Within DFT-r2SCAN, Li7Ti2S6 [R-3] (remark: the magnetic order is undecided) is found to have a largest atomic magnetic moment of 1.15 μB, a magnetization of 0.15 T and a lowest energy among non-FM spin configurations, referenced to FM of 0.0 meV per magnetic atom.